DFT results

Al replacing Ru at the coincidence heterointerface of RuAl(110) and the N-terminated (111) face of TiN, one antisite atom per 1.64 nm², matched at 13:21 surface cells, rotated by 11.3°, TiN strained by 1.7% and -1.2% by PBEsol (remark: the same calculation in r2SCAN missed its lab check; an idealized interface, with no sites tried inside the TiN) -> Rice–Wang strengthening energy per antisite atom on the TiN fracture surface (positive if strengthening, negative if embrittling) -0.68 eV